Simulation summary

When the (100) surface of RbBaBr<sub>3</sub> (space group No. 59) (4.9 Å thick layer) is calculated with PBEsol+D3(BJ), the surface energy γ is 0.41 J m-2.
We ran BEEF-vdW on the (100) surface of La3Cu (space group Imm2) (5.4 Å film) (remark: doubtful: it includes the strain energy of another functional's geometry) and found that its surface energy γ is 0.92 J m-2.
When the (100) surface of ordered Mg<sub>0.4</sub>Cd<sub>0.6</sub>S (space group No. 119) (8.2 Å thick layer) is calculated with WC, the surface energy γ is 0.55 J m-2.
When the (010) surface of IrCo4Al5 (space group Cmmm) (10.1 Å film) is calculated with HSE (remark: doubtful: it includes the strain energy of another functional's geometry), the surface energy γ is 2.49 J m-2.
When the (100) surface of Ag8In (space group I4/mmm) (8.7 Å film) is calculated with GGA-PBEsol, the surface energy γ is 1.14 J m-2.
When the (10-10) surface of Ca<sub>2</sub>RhIn<sub>3</sub> (space group No. 194) (10.2 Å thick layer) is calculated with PET-OMat-S (machine-learned potential), the surface energy γ is 0.59 J m-2.
We ran r2SCAN+SOC on the (11-20) surface of KNaHg2Br6 (space group R-3) (14.2 Å film) (remark: doubtful: it includes the strain energy of another functional's geometry) and found that its surface energy γ is 0.08 J m-2.
When the (10-10) surface of Zr6AlAs2 (space group P-62m) (19.0 Å film) is calculated with HISS (remark: doubtful: it includes the strain energy of another functional's geometry), the surface energy γ is 1.84 J m-2.
We ran GGA-PBEsol on the (110) surface of Zr3Fe2Ir (space group P4/mmm) (6.8 Å film) and found that its surface energy γ is 2.07 J m-2.
When the (11-20) surface of PtCu<sub>2</sub> (space group No. 164) (5.3 Å thick layer) is calculated with MEAM (force field), the surface energy γ is 1.74 J m-2.
We ran HSE on the (11-20) surface of Al5PSb4 (space group R3m) (4.3 Å film) and found that its surface energy γ is 0.49 J m-2.
When the (100) surface of Ga3NAsSb (space group Imm2) (11.2 Å film) is calculated with r²SCAN, the surface energy γ is 0.29 J m-2.
We ran DFT-LDA on the (110) surface of MnIr<sub>4</sub> (space group No. 87) (12.7 Å thick layer) (remark: not the ground state; doubtful: it includes the strain energy of another functional's geometry) and found that its surface energy γ is 3.69 J m-2.
When the (100) surface of Zr<sub>4</sub>NiGe (space group No. 97) (6.5 Å thick layer) is calculated with DFT-LDA (remark: doubtful: it includes the strain energy of another functional's geometry), the surface energy γ is 2.25 J m-2.
We ran SG4 on the (10-11) surface of PdAu2 (space group R-3m) (8.6 Å film) (remark: doubtful: it includes the strain energy of another functional's geometry) and found that its surface energy γ is 1.56 J m-2.
When the (101) surface of Zn<sub>2</sub>GeTe<sub>4</sub> (space group No. 121) (21.3 Å thick layer) is calculated with PET-OMAD-S (machine-learned potential), the surface energy γ is 0.28 J m-2.
When the (10-11) surface of Ti<sub>2</sub>Se<sub>3</sub> (space group No. 167) (7.8 Å thick layer) is calculated with HSEsol (remark: doubtful: it includes the strain energy of another functional's geometry), the surface energy γ is 1.06 J m-2.
When the (001) surface of TiPt2Zn2 (space group C2/m) (13.3 Å film) is calculated with DFT-LDA (remark: doubtful: it includes the strain energy of another functional's geometry), the surface energy γ is 1.96 J m-2.
We ran BLYP+D3 on the (100) surface of In<sub>2</sub>Se<sub>5</sub> (space group No. 87) (7.3 Å thick layer) (remark: doubtful: it includes the strain energy of another functional's geometry) and found that its surface energy γ is 0.40 J m-2.
We ran r2SCAN+SOC on the (100) surface of Pd<sub>3</sub>Au (space group No. 139) (9.8 Å thick layer) (remark: doubtful: it includes the strain energy of another functional's geometry) and found that its surface energy γ is 1.65 J m-2.
When the (110) surface of Mg<sub>4</sub>Pd<sub>5</sub>Bi (space group No. 123) (9.1 Å thick layer) is calculated with r²SCAN, the surface energy γ is 1.01 J m-2.
We ran r²SCAN on the (110) surface of CaScZnGa (space group No. 216) (4.9 Å thick layer) and found that its surface energy γ is 0.73 J m-2.
When the (0001) surface of MgMn<sub>2</sub>F<sub>6</sub> (space group No. 148) (10.1 Å thick layer) is calculated with r2SCAN+rVV10, the surface energy γ is 0.20 J m-2.
When the (110) surface of NaO (space group No. 64) (8.6 Å thick layer) is calculated with GGA-PBEsol, the surface energy γ is 0.56 J m-2.